crystal, method, remark, log10 of the forward rate constant in s⁻¹ (200 °C), log10 of the forward rate constant in s⁻¹ (300 °C), log10 of the forward rate constant in s⁻¹ (400 °C), "log10 of the backward rate constant in s⁻¹ (300 °C, per site at unit coverages)"
decomposition of CCHCHCC* to CHCHC* + C2* on D0₂₃-structured (I4/mmm) ZrAl3(110) with Al termination, harmonic transition-state theory on optB88-vdW//rev-vdW-DF2, the same calculation in rev-vdW-DF2 missed its lab check on barriers, -3.0, -0.3, 1.6, 3.5